compound	symmetry	system	functional	WF [eV]
TiW3(013) surface	Immm	-	r²SCAN	4.0
ZrAg3(112) surface	I4/mmm	-	r²SCAN	4.3
NaTh2S3	P-3m1	(0001) surface	r²SCAN	1.2
Cu2P(331) surface	Fm-3m	-	r²SCAN	4.7
ZrTc(110) surface	Pm-3m	-	r²SCAN	4.3
MgNiN	P42/mmc	(001) surface	r²SCAN	4.7
Mn3ZnB4(013) surface	Pmmm	-	r²SCAN	4.7
Pd2HfGa(11-22) surface	P63/mmc	-	GGA-PBEsol	4.2